Simulation summary

formula & symmetry & system & method & remark & result \\
\hline
a-In–Ga–Zn–O with cation ratio In:Ga:Zn = 5:1:6 & - & nearest metal to an H on metal at an O vacancy holding one H (charge +1) & HSE06 ΔSCF on r²SCAN geometries & not checked against measurements; a learned potential made the glass; without the cell's charged background, about 0.2 eV higher per unit of positive charge & core-level Ga 2p binding-energy shift (relative to its element's mean in the defect-free film, mean over 6 sites where that is Ga) 0.24 eV; core-level Ga 2p binding-energy shift (relative to its element's mean in the defect-free film, lowest of 6 sites where that is Ga) -0.10 eV; core-level Ga 2p binding-energy shift (relative to its element's mean in the defect-free film, highest of 6 sites where that is Ga) 0.54 eV \\
fluorinated monoclinic HfO2(-111), with 18.3 F per nm² & - & recoil ejection of F from the surface, kick along the outward normal to the F atom, which has 1 F-Hf bond to the surface and is outermost, 1.31 nm² cell at 0 K & PBEsol on r²SCAN geometries & not checked against measurements & frozen-atom removal energy (to take neutral F far away with every atom frozen) 7.45 eV \\
gaseous W(OMe)2 & - & name: dimethoxotungsten & G0W0@ωB97X-D3(BJ)//ωB97X-D3(BJ) & not checked against measurements; a ground state's spin is unsure & binding energy of occupied level 1 (counted from the highest, with levels of like energy grouped) 6.2 eV; binding energy of occupied level 2 (counted from the highest, with levels of like energy grouped) 7.6 eV; binding energy of occupied level 3 (counted from the highest, with levels of like energy grouped) 7.8 eV; binding energy of occupied level 4 (counted from the highest, with levels of like energy grouped) 11.2 eV; binding energy of occupied level 5 (counted from the highest, with levels of like energy grouped) 12.2 eV; binding energy of occupied level 6 (counted from the highest, with levels of like energy grouped) 15.2 eV \\
a-In–Ga–Zn–O with cation ratio In:Ga:Zn = 3:2:1 & - & O atom (bonded to 3 In and 1 Ga; 3.96 Å from the defect) at an O vacancy (charge 0; the missing O was bonded to 3 In; nearest metals In at 1.9 Å, In at 1.9 Å, In at 2.5 Å, In at 3.0 Å and Ga at 3.4 Å) & r2SCAN & such values missed their lab check; a learned potential made the glass & quadrupole coupling C_Q of ¹⁷O 3.29 MHz; field-gradient asymmetry η 0.32 \\
orthorhombic Ta₃N₅ & - & Ca incorporated on the Ta sublattice, 4c Wyckoff site, 6 N neighbors, mean distance 2.08 Å & r²SCAN with HSE06 band edges & a lower state may be missing; not converged with the cell's size; such peaks were too low in GaN & emission peak if radiative (electron capture at charge +1) 0.72 eV \\
a bilayer of α-In2Se3-type Ga2Te3 (fourfold side up) on α-In2Se3-type Ga2Te3 (fourfold side down) in AbBcA BaCcB stacking & - & sites lettered from the bottom, anions in capitals & rev-vdW-DF2 & not checked against measurements; rough, as the gap is nearly or fully closed; a layer's own planes slip at some shifts, so it may keep its form only by symmetry; sensitive to the choice of valence shells & interlayer spacing between the facing atomic planes 3.065 Å \\
gaseous Rh(CH3S)Cl2 & - & - & ωB97X-D3(BJ) & - & dipole moment 3.13 D \\
cobalt at the Σ7 (321)[1̄11] symmetric tilt grain boundary in fcc iridium & - & solute on the Ir site 2.5 Å away from the interface plane, boundary area of 0.83 nm² per solute atom & r2SCAN & this method missed its lab check & segregation energy from a substitutional site in bulk Ir (negative if bound) 0.03 eV \\
HfB2 & P6/mmm & Fe on Hf's site, rich limits set by the pure elements or spontaneous vacancies, ignoring other compounds & RPBE on r²SCAN geometries & not checked against measurements; may not be converged with the cell's size & solution energy (Hf-rich, Fe from bulk Fe) 3.61 eV; solution energy (B-rich, Fe from bulk Fe) 0.68 eV \\
B3 AlP & - & H incorporated on the P sublattice, charge state 0, optimized geometry with off-center H, similar to an interstitial-vacancy complex & PBEsol (partly with r²SCAN force constants) + T-matrix & not checked against measurements & lowest resonant phonon-scattering frequency (sharp or broad, from the scattering phase shifts) 2.2 THz \\
surface reaction CH₃CNCH_ads → CH₂CNCH_ads + H_ads on CoSi₂(110), Co/Si termination & - & - & harmonic transition-state theory on rev-vdW-DF2 & this method missed its lab check on barriers & log10 of the forward rate constant in s⁻¹ (200 °C) 7.3; log10 of the forward rate constant in s⁻¹ (300 °C) 8.2; log10 of the forward rate constant in s⁻¹ (400 °C) 8.9; log10 of the backward rate constant in s⁻¹ (300 °C, per site at unit coverages) 9.9 \\
a-GaZnO (Ga:Zn = 2:1) & - & O atom (bonded to 1 Ga and 2 Zn; to 1 Ga and 3 Zn without the defect; 2.82 Å from the defect) at an O vacancy (charge 0; the missing O was bonded to 2 Ga and 1 Zn; nearest metals Zn at 1.5 Å, Ga at 1.6 Å, Ga at 1.8 Å, Ga at 3.1 Å and Ga at 3.3 Å) & r2SCAN & not checked against measurements; a learned potential made the glass; with the core hole its sign may differ & initial-state O 1s binding-energy shift (relative to its element's mean in the defect-free film) -0.32 eV; initial-state O 1s binding-energy shift (relative to the same atom without the defect) -0.20 eV \\
monoclinic ZrO₂ & P2₁/c, #14 & Cl–Nb defect pair (Cl_O–Nb_Zr), lowest-energy structure taken separately for each charge & r2SCAN & the supercell may bias an open shell's anisotropy; not checked against measurements & slope of the formation energy with tensile biaxial strain in the (001) plane (charge 0) -214 meV/%; slope of the formation energy with tensile strain under uniaxial stress along [100] (charge 0) -11 meV/% \\
TaN(001)/a-Al₂O₃/TaN(001) stack & - & O atom (bonded to 2 Al at 1.70 to 1.74 Å with an angle of 126°; 4.0 Å into the amorphous Al2O3 from the electrode's outer plane) in a stack & r2SCAN & one small model of the interface; the stack has a lower, rebuilt form & Bader charge of O (ground state) -1.70 e; gain of electrons on the atom with a core hole (in the bands within about 1 eV of the Fermi level) 0.01 \\
rhombohedral Bi₂Se₃ & R3̄m, #166 & La incorporated on the Bi sublattice & DD-RSH-CAM & - & distance from the La atom to its nearest neighbour, Se (charge 0) 2.96 Å; displacement of the La atom from the lattice site (charge 0) 0.00 Å \\
a-InZnO (In:Zn = 5:1) & - & O atom (bonded to 3 In and 1 Zn; 3.37 Å from the defect) at an O vacancy (charge 0; the missing O was bonded to 2 In and 2 Zn; nearest metals In at 1.6 Å, Zn at 1.9 Å, In at 2.2 Å, Zn at 2.7 Å and In at 3.8 Å) & HSE06 on r²SCAN geometries & such values missed their lab check; a learned potential made the glass; it may ionize in a larger cell; the sign means little, as η is near 1 & quadrupole coupling C_Q of ¹⁷O -2.93 MHz \\
a single Nb adatom on Cu(100) & - & - & r²SCAN+rVV10 & - & distance to the nearest Cu atom (at the easiest hop's saddle) 2.41 Å; height above the clean surface's outermost atom (at the easiest hop's saddle) 1.85 Å; Bader charge (at the easiest hop's saddle) 0.61 e; magnitude of its Hirshfeld spin moment (at the easiest hop's saddle) 2.80 μB \\
Si₂H₆* decomposition to SiH₃SiH₂* and H* on the (0001) face of ruthenium carrying 2.5 acetylacetonate groups per square nanometer & - & 1.59 nm² cell, acac: acetylacetonate & harmonic transition-state theory on r²SCAN+rVV10//rev-vdW-DF2 & the same calculation in rev-vdW-DF2 missed its lab check on clean surfaces' barriers; any barrier to entering the layer is left out & log10 of the reaction probability per collision from the gas (300 °C, if the layer doesn't block it) 0.0 \\
hydrolysis of the Ge–O bond of Ge(OH)F₂-OSiH₃ (a cluster model of SiGe oxide) in aqueous solution & - & in neat water with 3 additional explicit waters, associative route & ωB97M-V/SMD//B3LYP-D4 & this method missed its lab check & Gibbs energy of the reactant complex relative to the separated reactants (25 °C) 17.4 kJ/mol; Gibbs energy of the first intermediate relative to the separated reactants (adduct, 25 °C) -12.8 kJ/mol; Gibbs energy of the second transition state relative to the separated reactants (Ge-O forms, 25 °C) 2.4 kJ/mol; Gibbs energy of the second intermediate relative to the separated reactants (adduct, 25 °C) -8.1 kJ/mol; Gibbs energy of the third intermediate relative to the separated reactants (adduct, 25 °C) 13.0 kJ/mol; Gibbs energy of the fourth intermediate relative to the separated reactants (adduct, 25 °C) 6.0 kJ/mol \\
an extra Ni atom in amorphous silicon oxycarbide with 9% C and no H & - & charge +1, Fermi level at mid-gap, mean over cells' lowest sites & DD-PBE0 on r²SCAN geometries & not checked against measurements; the glass is a bond-switching model & solution energy (against a free Ni atom) -1.84 eV \\
a-GaZnO (Ga:Zn = 1:5) & - & O atom (bonded to 4 Zn at 1.87 to 1.96 Å), pristine, quenched model 6 & HSE06 on r²SCAN geometries & such values missed their lab check; a learned potential made the glass & quadrupole coupling C_Q of ¹⁷O -1.61 MHz \\
θ-TaN & P-6m2 & Ag on Ta's site next to a vacancy of Ta, in the lowest form on its migration path & RPBE & not checked against measurements & relaxation volume -0.6 Å³ \\
gaseous SnBr & - & name: tin monobromide & G0W0@ωB97X-D3(BJ)//ωB97X-D3(BJ) & not checked against measurements & binding energy of occupied level 1 (counted from the highest, with levels of like energy grouped) 7.1 eV; binding energy of occupied level 2 (counted from the highest, with levels of like energy grouped) 10.4 eV; binding energy of occupied level 3 (counted from the highest, with levels of like energy grouped) 10.7 eV; binding energy of occupied level 4 (counted from the highest, with levels of like energy grouped) 10.8 eV; binding energy of occupied level 5 (counted from the highest, with levels of like energy grouped) 14.4 eV; binding energy of occupied level 6 (counted from the highest, with levels of like energy grouped) 15.1 eV \\
a 3-atom Ag cluster on W(110), with half a layer of O in threefold hollows (2×1) & - & unreacted with the surface & PBEsol & the same calculation in r2SCAN+rVV10 missed its lab check & energy of the heaped or upright form less the flat-lying form 0.67 eV \\